{"formula": "Mo2W3S7Se3", "sg": "Cm, No. 8", "case": "isolated sheet, 2-layer stack", "xc": "HISS+SOC", "mean electron mass [electron masses]": 0.30}
{"formula": "NbW2S3Se3", "sg": "P3m1", "xc": "r2SCAN+rVV10", "lattice constant a [Å]": 3.289, "lattice constant c [Å]": 19.00}
{"formula": "Mg8S3O2SeTe2", "sg": "Pmm2, No. 25", "xc": "r²SCAN", "energy of formation [eV per atom]": -1.59}
{"formula": "BiSc5", "sg": "Cmmm, No. 65", "xc": "GGA-PBEsol", "energy of formation [eV per atom]": -0.26}